First-principles data

- AgCuB2S4 in No. 82: HSE06 calculated energy band gap 2.9 eV
- herbertsmithite (Cu3Zn(OH)6Cl2): r2SCAN+rVV10 formation energy per atom -1.1 eV/atom
- ErSF in No. 129: r2SCAN (remark: 4f moments left out) total magnetic moment per atom 0.0 Bohr magnetons per atom
- Th6AlGe2 in I4/mcm: r2SCAN calculated density 10.24 g/cm3, energy above the lowest-energy combination of other phases 6 meV per atom, E_coh 5.72 eV/atom, DOS(EF) 0.79 per eV per atom
- KGaMo2O8 in No. 147: r2SCAN bulk modulus B 18 GPa
- Cs5LiMgPb2 in I-4m2: r2SCAN formation energy per atom -0.1 eV/atom
- Cs2RaSrI6 in P21/c: r2SCAN+rVV10 formation energy per atom -1.9 eV/atom
- cesium tin bromide in No. 14: r2SCAN+rVV10 volume 38 Å^3/atom